Simulation summary

formula; symmetry; case; theory; result
Cu6In3Al2GaO12; #162; +2% biaxial strain in the (0001) plane, other dimensions held; PET-OMat-S (machine-learned potential); "energy relative to the unstrained cell 7.638 meV/atom; mean in-plane stress, positive in tension 4.727 GPa"
SiO2 (silicon(IV) oxide); #9; -3.6% uniaxial strain along [010]; DFT (PBEsol); "energy relative to the unstrained cell 3.337 meV/atom; uniaxial stress, positive in tension -1.655 GPa"